Compound  Symmetry  Theory  Volumetric mass density [g/cm3]  Formation energy with respect to competing phases [meV per atom]  Atomisation energy per atom [eV/atom]  Fermi-level density of states [per eV per atom]
ZrSb2  P4/nmm  r²SCAN+rVV10  7.61  63  4.46  0.39